NdZnGa in P6_3mc, #186
functional: DFT (PBEsol)
formation energy per atom: -0.57 eV atom⁻¹